Simulation summary

Formula; Case; Method; Remark; Result
N2 adsorbed on Ru(0001) precovered with 2.5 acac per nm²; 1.59 nm² cell, acac: acetylacetonate; rev-vdW-DF2; this method missed its lab check on clean surfaces; binding energy to the surface (negative if bound) -0.73 eV
SiF4 + bare wurtzite ZnO(10-10) system; molecular adsorption, coverage 0.75 nm⁻²; rev-vdW-DF2//r²SCAN+rVV10; not checked against measurements; ΔE_ads (negative means binding) -1.50 eV
Si2Cl6 precursor or reactant on an unpassivated monoclinic HfO2(001) surface; molecular adsorption, coverage 0.95 nm⁻²; ωB97M-V//r²SCAN+rVV10; "not checked against measurements; the surface is metastable, as it has a lower form; at best metastable, as a reacted form is lower in r2SCAN+rVV10"; ΔE_ads (negative means binding) -3.33 eV
NO on CO-precovered Rh(111) (9.9 CO/nm²); supercell area of 1.01 nm²; RPBE//rev-vdW-DF2; the same calculation in rev-vdW-DF2 missed its lab check on clean surfaces; "binding energy to the surface (negative if bound) -1.15 eV; change in E_ads with respect to the pristine surface (positive = less strongly bound) 0.86 eV"
CF2 adsorbed on AlN(10-10) carrying a single NH2 on every top-layer Al and a single H on every top-layer N; molecular adsorption, coverage 1.08 nm⁻²; r²SCAN+rVV10; "not checked against measurements; at best metastable, as a reacted form is lower in r2SCAN+rVV10"; ΔE_ads (negative means binding) -1.20 eV
atomic F adsorbate on Si-terminated TaSi2(10-12) with a preadsorbed F density of 19.6 per nm²; supercell area of 1.53 nm²; r²SCAN+rVV10//rev-vdW-DF2; "the same calculation in rev-vdW-DF2 missed its lab check on clean surfaces; the surface itself rearranges; the layer rearranges into a lower form than its reference; the layer has a lower arrangement that the search missed; may include a further rebuilding of the surface"; "binding energy to the surface (negative if bound) -5.20 eV; change in E_ads with respect to the pristine surface (positive = less strongly bound) -0.27 eV"
InMe3 adsorbed on GaAs(100)-(2×2), ending in As dimers with one H each; coverage 0.78 per nm², intact; RPBE-D3//r²SCAN+rVV10; "not checked against measurements; at best metastable, as a reacted form is lower in r2SCAN+rVV10"; ΔE_ads (negative means binding) -0.75 eV
B2H6 on the clean rutile SnO2(110) surface; molecular adsorption, coverage 0.78 nm⁻²; RPBE-D3//r²SCAN+rVV10; "not checked against measurements; depends on the slab's thickness; at best metastable, as a reacted form is lower in r2SCAN+rVV10"; ΔE_ads (negative means binding) -0.58 eV